Calculated properties

Crystal & Symmetry & System & Functional & Remark & Result \\
\hline
CuAl2-type FeGe$_{2}$ & - & rhenium incorporated on the germanium sublattice (ReGe), 1 in 16 & r²SCAN & - & lattice constant a 5.931 angstrom; c 4.887 angstrom; average distance from the impurity site to the 15 nearest atoms 2.855 angstrom; relative change in volume per atom -0.234 % \\
CrMnAl$_{2}$ & P4mm, no. 99 & (1 1 0) surface, 8.2 Å film & r2SCAN+rVV10 & - & mean density of states in a window of roughly ±0.2 eV centred on E$_{F}$ 0.479 states/eV per atom \\
In5GaAs2Sb4 & C2 & (100) surface, 20.1 Å film & HISS & doubtful: it includes the strain energy of another functional's geometry & specific surface energy 0.5 J/m² \\
Mg$_{7}$InSn$_{2}$ & I4/mmm, no. 139 & (1 0 0) surface, 9.6 Å film & MS-B86bl & - & mean density of states in a window of roughly ±0.2 eV centred on E$_{F}$ 0.290 states/eV per atom \\
YScAgZn & F-43m, no. 216 & magnesium incorporated on the zinc sublattice (MgZn), 1 in 8 & GGA-PBEsol & - & energy of substitution 0.7 eV \\
Al$_{4}$Hf$_{2}$ZrC$_{6}$ & R-3m, no. 166 & tin incorporated on the aluminum sublattice (SnAl) (site 1 of 2), 1 in 16 & PET-OMat-S (machine-learned potential) & - & energy of substitution 2.1 eV \\
Pt$_{3}$In$_{2}$Sb & Cmcm, no. 63 & (0 1 0) surface, 10.6 Å film & r²SCAN & - & workfunction 4.4 eV \\
Rb$_{2}$PdCl$_{4}$F$_{2}$ & C2/m, no. 12 & barium incorporated on the rubidium sublattice (BaRb), 1 in 8 & r2SCAN+D3(BJ) & doubtful: the moment doesn't fit the electron count, so bands are partly filled on this k-mesh & total magnetic moment per cell 0.556 μ_B; maximum atom-resolved spin moment 0.083 μ_B \\
Cs$_{3}$VO$_{2}$S$_{2}$ & Imm2, no. 44 & (1 0 0) surface, 6.5 Å film & HISS & - & calculated E$_{g}$^dir 4.013 eV \\
Cs2KRhCl6 & Fm-3m & - & r2SCAN+SOC & - & hole eff. mass (directional harmonic avg.) 4.703 mₑ \\
BaAgCuSb$_{2}$ & P4/nmm, no. 129 & - & r²SCAN & - & cell volume per atom 25 Å^3/atom \\
La$_{2}$AgIn$_{3}$ & P3m1, no. 156 & (11-20) surface, 7.3 Å film & DFT-LDA & - & mean density of states in a window of roughly ±0.2 eV centred on E$_{F}$ 0.964 states/eV per atom \\
Y$_{3}$ZnAl$_{2}$ & P-3m1, no. 164 & (10-10) surface, 4.4 Å film & DFT-LDA & doubtful: it includes the strain energy of another functional's geometry & specific surface energy 1.4 J/m² \\
ZrPd$_{2}$Zn$_{2}$ & - & film with its surfaces parallel to the (100) planes, about 11 Å thick (on the ordered crystal's own axes), with Ni for the outermost Pd & HSE & - & workfunction 4.3 eV \\
Zr$_{8}$N$_{2}$O$_{3}$ & C2/m, no. 12 & - & MACE-MPA-0 (machine-learned potential) & - & modulus of rigidity (Hill average) 82.24 GPa; polycrystalline Young's modulus (Hill) 214.1 GPa; Hill-averaged Poisson ratio 0.302; v$_{L}$ (polycrystal) 6.505 km s⁻¹; aggregate shear-wave velocity V$_{S}$ 3.467 km s⁻¹; elastic-constant Debye temperature T$_{D}$ 467.1 K \\
MgSc$_{2}$MnO$_{6}$ & R-3, no. 148 & (11-20) surface, 5.3 Å film & HSE & - & ionisation energy 7.1 eV \\
double perovskite Sr$_{2}$AlTaO$_{6}$ & - & manganese incorporated on the tantalum sublattice (MnTa), 1 in 4 & BLYP & doubtful: the moment doesn't fit the electron count, so bands are partly filled on this k-mesh & total magnetic moment per cell 2.701 μ_B; maximum atom-resolved spin moment 2.385 μ_B \\
Pt3B2 & R-3c & (10-10) surface, 5.1 Å film & GGA-PBEsol & - & calculated bandgap energy 0.0 eV \\
rock-salt SnSe & - & arsenic incorporated on the selenium sublattice (AsSe), 1 in 16 & DFT-LDA & doubtful & energy of substitution 0.8 eV \\
GaAl$_{4}$PAs$_{4}$ & Imm2, no. 44 & (1 0 0) surface, 6.0 Å film & DFT-LDA & - & ionisation energy 5.5 eV \\
Mg$_{2}$Cd$_{2}$HgSeTe$_{4}$ & C2, no. 5 & - & PET-OMat-S+D3(BJ) (machine-learned potential) & - & B$_{0}$ 41 GPa \\
Fe$_{3}$CoPt$_{2}$Ni$_{6}$ & Pm, no. 6 & - & r²SCAN & - & cell volume per atom 12 Å^3/atom \\
Ti$_{3}$Ta$_{3}$Ge$_{4}$ & C2, no. 5 & neutral germanium-on-tantalum antisite (GeTa) (6-fold site), 30-atom cell, from the pure elements & PET-OMat-S (machine-learned potential) & - & energy of formation 2.7 eV \\
InGa$_{5}$As$_{5}$Sb & Pm, no. 6 & neutral vacant gallium site (VGa) (site 5 of 5), 24-atom cell, from the pure elements & MACE-MPA-0 (machine-learned potential) & - & energy of formation 1.5 eV \\